DFT results

HfSSe (R3m), +2% uniaxial strain along [1-100], other dimensions held
functional: PET-MAD-S 1.6 (machine-learned potential)
energy relative to the unstrained structure: 2.438 meV/atom
uniaxial tensile stress (negative in compression): 1.625 GPa

PtPd<sub>5</sub>Ge<sub>2</sub>Si (Pm), +1% uniaxial strain along [100]
functional: PET-OMat-S (machine-learned potential)
energy relative to the unstrained structure: 0.324 meV/atom
uniaxial tensile stress (negative in compression): 0.303 GPa

ordered TiSi<sub>0.5</sub>Ge<sub>0.5</sub>N<sub>2</sub>O (P1), +1% biaxial strain in the (001) plane, other dimensions held
functional: DFT (PBEsol)
energy relative to the unstrained structure: 1.566 meV/atom
mean in-plane stress (negative in compression): 2.221 GPa

CaZn<sub>3</sub>O<sub>4</sub> (R3m), -2.4% uniaxial strain along [11-20]
functional: rigid-ion Morse (force field)
energy relative to the unstrained structure: -7.928 meV/atom
uniaxial tensile stress (negative in compression): -0.235 GPa

InGaBi2 (R3m), -1.6% biaxial strain in the (0001) plane
functional: PET-MAD-S 1.6 (machine-learned potential)
energy relative to the unstrained structure: 4.613 meV/atom
mean in-plane stress (negative in compression): -1.325 GPa

ZrTiS4 (P-3m1), +2% biaxial strain in the (0001) plane
functional: PBE+D3(BJ)
energy relative to the unstrained structure: 7.039 meV/atom
mean in-plane stress (negative in compression): 3.095 GPa

Fe3NiB2 (Fmm2), -1% uniaxial strain along [001]
functional: MACE-MPA-0 (machine-learned potential)
energy relative to the unstrained structure: 0.996 meV/atom
uniaxial tensile stress (negative in compression): -3.592 GPa

Cu3N (Pm-3m), -2.4% uniaxial strain along [001]
functional: AM05
energy relative to the unstrained structure: 6.725 meV/atom
uniaxial tensile stress (negative in compression): -6.902 GPa

ordered W<sub>0.5</sub>Mo<sub>0.5</sub>SSe (P-6m2), -4.5% biaxial strain in the (0001) plane
functional: GFN1-xTB (tight binding)
energy relative to the unstrained structure: 48.92 meV/atom
mean in-plane stress (negative in compression): -10.37 GPa

TaNbN2 (Pmm2), +2% biaxial strain in the (001) plane
functional: PET-OMat-S (machine-learned potential)
energy relative to the unstrained structure: 19.46 meV/atom
mean in-plane stress (negative in compression): 13.57 GPa

BaMoP<sub>2</sub>O<sub>8</sub> (C2/m), -1% uniaxial strain along [001]
functional: MACE-MPA-0 (machine-learned potential)
energy relative to the unstrained structure: 0.340 meV/atom
uniaxial tensile stress (negative in compression): -0.724 GPa

TiSiC2 (P3m1), -3% uniaxial strain along [0001]
functional: MACE-MPA-0 (machine-learned potential)
energy relative to the unstrained structure: 7.855 meV/atom
uniaxial tensile stress (negative in compression): -6.840 GPa

Ag7CuNi4Sn4 (Pm), +2% biaxial strain in the (010) plane
functional: MACE-MPA-0 (machine-learned potential)
energy relative to the unstrained structure: 3.284 meV/atom
mean in-plane stress (negative in compression): 1.469 GPa

Hf<sub>3</sub>CoRu<sub>2</sub>B<sub>3</sub> (Amm2), +1% biaxial strain in the (100) plane
functional: DFT (PBEsol)
energy relative to the unstrained structure: 3.521 meV/atom
mean in-plane stress (negative in compression): 4.616 GPa

Ga2LuAlO6 (R3), +1% uniaxial strain along [0001]
functional: SevenNet-l3i5 (machine-learned potential)
energy relative to the unstrained structure: 0.719 meV/atom
uniaxial tensile stress (negative in compression): 2.208 GPa

ordered W<sub>0.5</sub>Mo<sub>0.5</sub>S<sub>2</sub> (P-3m1), -3% biaxial strain in the (0001) plane, other dimensions held
functional: CHGNet 0.3.0+D3(BJ) (machine-learned potential)
energy relative to the unstrained structure: 26.22 meV/atom
mean in-plane stress (negative in compression): -7.955 GPa